Computed values

Compound	Symmetry	System	Functional	Remark	Result
α-Al2O3	R-3c	Hf-for-Al substitution (HfAl), defect charge +1, concentration 1e20 cm⁻³, carrier-phonon scattering not included	HSE06 (partly with r²SCAN force constants) + T-matrix and Boltzmann transport	the same calculation in r2SCAN missed its lab check on dopants that give free carriers	average defect scattering rate of 2 THz phonons from mass contrast alone 4.0 ns⁻¹; average defect scattering rate of 3 THz phonons from mass contrast alone 62 ns⁻¹; average defect scattering rate of 4 THz phonons from mass contrast alone 550 ns⁻¹; average defect scattering rate of 6 THz phonons from mass contrast alone 85 ns⁻¹; average defect scattering rate of 8 THz phonons from mass contrast alone 69 ns⁻¹; average defect scattering rate of 12 THz phonons from mass contrast alone 42 ns⁻¹
InAs	-	Sn-for-In substitution (SnIn), defect charge +1, concentration 1e20 cm⁻³, carrier-phonon scattering not included	HSE06 (partly with r²SCAN force constants) + T-matrix and Boltzmann transport	the same calculation in r2SCAN missed its lab check on dopants that give free carriers	average defect scattering rate of 0.5 THz phonons from mass contrast alone 6.7e-05 ns⁻¹; average defect scattering rate of 1 THz phonons from mass contrast alone 0.0019 ns⁻¹; average defect scattering rate of 1.5 THz phonons from mass contrast alone 0.037 ns⁻¹; average defect scattering rate of 2 THz phonons from mass contrast alone 0.067 ns⁻¹
AlN	-	W-for-Al substitution (WAl), 1 × 10^20 defects per cm^3, each with charge +1 and 2 unpaired electrons, no phonon scattering by free carriers	HSE06 (partly with r²SCAN force constants) + T-matrix and Boltzmann transport	the same calculation in r2SCAN missed its lab check on dopants that give free carriers; leaves out scattering by the defect's spin or reorientation	average defect scattering rate of 2 THz phonons from mass contrast alone 7.4 ns⁻¹; average defect scattering rate of 3 THz phonons from mass contrast alone 130 ns⁻¹; average defect scattering rate of 4 THz phonons from mass contrast alone 530 ns⁻¹; average defect scattering rate of 6 THz phonons from mass contrast alone 87 ns⁻¹; average defect scattering rate of 8 THz phonons from mass contrast alone 58 ns⁻¹; average defect scattering rate of 12 THz phonons from mass contrast alone 76 ns⁻¹
3C-SiC	F-43m	K on C's site, charge +3, no free-carrier scattering, 1e20 defects/cm³	r²SCAN + T-matrix and Boltzmann transport	this method missed its lab check on dopants that give free carriers	average defect scattering rate of 2 THz phonons from mass contrast alone 0.064 ns⁻¹; average defect scattering rate of 3 THz phonons from mass contrast alone 0.37 ns⁻¹; average defect scattering rate of 4 THz phonons from mass contrast alone 1.4 ns⁻¹; average defect scattering rate of 6 THz phonons from mass contrast alone 13 ns⁻¹; average defect scattering rate of 8 THz phonons from mass contrast alone 61 ns⁻¹; average defect scattering rate of 12 THz phonons from mass contrast alone 27 ns⁻¹
ZnInGaO4	R3m	Al on Zn's site, ordered model, charge +1, no free-carrier scattering, 1e20 defects/cm³	r²SCAN + T-matrix and Boltzmann transport	this method missed its lab check on dopants that give free carriers; the real, disordered material conducts heat much less well	average defect scattering rate of 0.5 THz phonons from mass contrast alone 0.0018 ns⁻¹; average defect scattering rate of 1 THz phonons from mass contrast alone 0.029 ns⁻¹; average defect scattering rate of 1.5 THz phonons from mass contrast alone 0.15 ns⁻¹; average defect scattering rate of 2 THz phonons from mass contrast alone 0.55 ns⁻¹; average defect scattering rate of 3 THz phonons from mass contrast alone 6.5 ns⁻¹; average defect scattering rate of 4 THz phonons from mass contrast alone 18 ns⁻¹
zinc-blende AlP	-	Ga-for-Al substitution (GaAl), with 1 × 10²⁰ cm⁻³ of charge-neutral defects	PBEsol (partly with r²SCAN force constants) + T-matrix and Boltzmann transport	the same calculation in r2SCAN missed its lab check	average defect scattering rate of 1 THz phonons from mass contrast alone 0.12 ns⁻¹; average defect scattering rate of 1.5 THz phonons from mass contrast alone 0.82 ns⁻¹; average defect scattering rate of 2 THz phonons from mass contrast alone 4.3 ns⁻¹; average defect scattering rate of 3 THz phonons from mass contrast alone 78 ns⁻¹; average defect scattering rate of 4 THz phonons from mass contrast alone 43 ns⁻¹; average defect scattering rate of 6 THz phonons from mass contrast alone 27 ns⁻¹
alpha-Ga2O3	-	Si-for-Ga substitution (SiGa), defect charge +1, concentration 1e20 cm⁻³, carrier-phonon scattering not included	r²SCAN + T-matrix and Boltzmann transport	this method missed its lab check on dopants that give free carriers	average defect scattering rate of 1.5 THz phonons from mass contrast alone 0.081 ns⁻¹; average defect scattering rate of 2 THz phonons from mass contrast alone 0.26 ns⁻¹; average defect scattering rate of 3 THz phonons from mass contrast alone 1.5 ns⁻¹; average defect scattering rate of 4 THz phonons from mass contrast alone 7.5 ns⁻¹; average defect scattering rate of 6 THz phonons from mass contrast alone 32 ns⁻¹; average defect scattering rate of 8 THz phonons from mass contrast alone 44 ns⁻¹
zinc-blende GeSi	-	Pb-for-Ge substitution (PbGe), ordered host, 1×10²⁰ defects per cm³ in charge state 0	PBEsol (partly with r²SCAN force constants) + T-matrix and Boltzmann transport	the same calculation in r2SCAN missed its lab check; the real, disordered material conducts heat much less well	average defect scattering rate of 0.5 THz phonons from mass contrast alone 0.045 ns⁻¹; average defect scattering rate of 1 THz phonons from mass contrast alone 1.1 ns⁻¹; average defect scattering rate of 1.5 THz phonons from mass contrast alone 14 ns⁻¹; average defect scattering rate of 2 THz phonons from mass contrast alone 170 ns⁻¹; average defect scattering rate of 3 THz phonons from mass contrast alone 33 ns⁻¹; average defect scattering rate of 4 THz phonons from mass contrast alone 34 ns⁻¹